r2SCAN meta-GGA predicts that YPdSn in P-62m has a shear modulus of 48.9 GPa, a Young's modulus of 127 GPa, a Poisson ratio of 0.29, a density of 8.00 g/cm³, a hydrostatic bulk modulus of 102 GPa and a universal anisotropy index of 0.29. r2SCAN meta-GGA predicts that Ti₂Fe₂Pt₂GaAl in P-4m2 has a shear modulus of 76.9 GPa, a Young's modulus of 201 GPa, a Poisson ratio of 0.31, a density of 10.3 g/cm³, a hydrostatic bulk modulus of 176 GPa and a universal anisotropy index of 0.80. r2SCAN meta-GGA gives Ca₄Au₃Ge in Pmm2 a shear modulus of 21.5 GPa, a Young's modulus of 56.6 GPa, a Poisson ratio of 0.32, a density of 6.83 g/cm³, a hydrostatic bulk modulus of 50.8 GPa and a universal anisotropy index of 0.78. r²SCAN+U predicts that CaCo₄O₈ in C2/m has a shear modulus of 97.4 GPa, a Young's modulus of 251 GPa, a Poisson ratio of 0.29, a density of 5.63 g/cm³, a hydrostatic bulk modulus of 196 GPa and a universal anisotropy index of 1.3. In experiments on Lu2Te3 (Fddd), the density is 7.8 g/cm³ (orthorhombic, 298 K). r²SCAN+rVV10 gives Lu₂Te₃ in Fddd a shear modulus of 27.0 GPa, a Young's modulus of 65.6 GPa, a Poisson ratio of 0.22, a density of 7.49 g/cm³, a hydrostatic bulk modulus of 38.5 GPa and a universal anisotropy index of 0.21. r2SCAN meta-GGA gives Lu(CH₃ON)₂(HCO₂)₃ in C2 a shear modulus of 16.7 GPa, a Young's modulus of 44.1 GPa, a Poisson ratio of 0.32, a density of 2.77 g/cm³, a hydrostatic bulk modulus of 39.6 GPa and a universal anisotropy index of 0.54. r2SCAN meta-GGA predicts that ordered GaAs₀.₇₅P₀.₂₅ in P-43m has a shear modulus of 50.1 GPa, a Young's modulus of 123 GPa, a Poisson ratio of 0.23, a density of 5.03 g/cm³, a hydrostatic bulk modulus of 76.1 GPa and a universal anisotropy index of 0.42. r2SCAN meta-GGA predicts that Mn4Co8GaSi3 in R-3m has a shear modulus of 123 GPa, a Young's modulus of 312 GPa, a Poisson ratio of 0.27, a density of 7.97 g/cm³, a hydrostatic bulk modulus of 227 GPa and a universal anisotropy index of 0.69. r2SCAN meta-GGA gives Hf₂Ni₃AuAl₂ in P3m1 a shear modulus of 85.5 GPa, a Young's modulus of 219 GPa, a Poisson ratio of 0.28, a density of 10.7 g/cm³, a hydrostatic bulk modulus of 167 GPa and a universal anisotropy index of 0.06. r2SCAN meta-GGA gives La₃BN₃ in P4/mmm a shear modulus of 59.9 GPa, a Young's modulus of 154 GPa, a Poisson ratio of 0.28, a density of 6.75 g/cm³, a hydrostatic bulk modulus of 116 GPa and a universal anisotropy index of 1.3. r2SCAN meta-GGA gives Ca₃LaP₃ in P2₁3 a shear modulus of 32.9 GPa, a Young's modulus of 82.1 GPa, a Poisson ratio of 0.25, a density of 3.38 g/cm³, a hydrostatic bulk modulus of 54.4 GPa and a universal anisotropy index of 0.31. r2SCAN meta-GGA gives Ca2Cu3Zn4Al in P-4m2 a shear modulus of 15.5 GPa, a Young's modulus of 43.0 GPa, a Poisson ratio of 0.39, a density of 5.25 g/cm³, a hydrostatic bulk modulus of 60.0 GPa and a universal anisotropy index of 6.7. r2SCAN meta-GGA gives Pt3AuB in R-3m a shear modulus of 48.0 GPa, a Young's modulus of 134 GPa, a Poisson ratio of 0.40, a density of 18.1 g/cm³, a hydrostatic bulk modulus of 213 GPa and a universal anisotropy index of 2.0. r2SCAN meta-GGA gives EuTl₃ in P6₃/mmc a shear modulus of 8.5 GPa, a Young's modulus of 23.7 GPa, a Poisson ratio of 0.39, a density of 11.1 g/cm³, a hydrostatic bulk modulus of 36.5 GPa and a universal anisotropy index of 1.1. r²SCAN+rVV10 gives BaSeS in Cccm a shear modulus of 21.0 GPa, a Young's modulus of 54.5 GPa, a Poisson ratio of 0.30, a density of 4.50 g/cm³, a hydrostatic bulk modulus of 44.6 GPa and a universal anisotropy index of 1.1. Experimentally, Ag2SiO3 (P212121) has a density of 6070 kg/m³, or 6.07 g/cm³ (orthorhombic). r2SCAN meta-GGA gives Ag₂SiO₃ in P2₁2₁2₁ a shear modulus of 19.4 GPa, a Young's modulus of 54.6 GPa, a Poisson ratio of 0.41, a density of 6.01 g/cm³, a hydrostatic bulk modulus of 97.1 GPa and a universal anisotropy index of 0.65.